Simulation summary

Task: estimate the MACE-MPA-0 (machine-learned potential) result for Ni$_{9}$Cu$_{2}$Ag (space group C2/m).
Answer: transverse speed of sound in a polycrystal 2.858 km/s and elastic Debye temperature 419.9 K

Task: estimate the DFT (PBEsol) result for Mn$_{2}$SnNi$_{9}$ (space group P$\bar{3}$m1).
Answer: transverse speed of sound in a polycrystal 3.166 km/s and elastic Debye temperature 468.4 K

Q: What does DFT (PBEsol) give for ordered ZnSn$_{0.5}$Si$_{0.5}$Sb$_{1.5}$P$_{0.5}$ (space group P1)?
A: The transverse speed of sound in a polycrystal is 2.413 km/s and the elastic Debye temperature is 268.0 K.

Q: What does SevenNet-0 (machine-learned potential) give for SrZnCdF6 (space group P312)?
A: The transverse speed of sound in a polycrystal is 2.262 km/s and the elastic Debye temperature is 300.3 K.

Task: estimate the HSE06+D3(BJ) result for silver antimony sulfide (space group Pnma).
Answer: transverse speed of sound in a polycrystal 1.256 km/s and elastic Debye temperature 151.0 K

Q: What does PET-OMAD-S (machine-learned potential) give for La4S2TeSeH4 (space group C2/m)?
A: The transverse speed of sound in a polycrystal is 2.407 km/s and the elastic Debye temperature is 299.3 K.

Task: estimate the DFT (PBEsol) result for La2Ga2O2Se3S (space group Pmc21).
Answer: transverse speed of sound in a polycrystal 2.461 km/s and elastic Debye temperature 304.4 K

Q: What does DFT (r2SCAN) give for indium arsenate (space group Cmmm)?
A: The transverse speed of sound in a polycrystal is 3.773 km/s and the elastic Debye temperature is 563.8 K.

Q: What does PET-OMat-S (machine-learned potential) give for Cs$_{4}$TlI$_{3}$Cl$_{2}$ (space group P1)?
A: The transverse speed of sound in a polycrystal is 1.078 km/s and the elastic Debye temperature is 95.72 K.

Q: What does DFT (r2SCAN) give for Ba2CaRuO6 (space group I4/m) (remark: not the ground state; doubtful)?
A: The transverse speed of sound in a polycrystal is 3.133 km/s and the elastic Debye temperature is 426.9 K.

Q: What does SevenNet-l3i5 (machine-learned potential) give for RbAuSeS (space group Pmc2$_{1}$)?
A: The transverse speed of sound in a polycrystal is 1.094 km/s and the elastic Debye temperature is 119.1 K.

Q: What does DFT (PBEsol) give for Mg3HfZr2Ir3In3 (space group Imm2)?
A: The transverse speed of sound in a polycrystal is 2.216 km/s and the elastic Debye temperature is 284.9 K.